Simulation summary

With r²SCAN+rVV10, we obtain for CaPdPO6 (P312, #149) ((0001) biaxial strain, ε = -3.6%) (remark: doubtful: the average over energy may be far from the value at the Fermi level itself, and can even change the other way) a density of electronic states g(E) within roughly 0.2 eV on either side of the Fermi level of 0.646 states/eV per atom.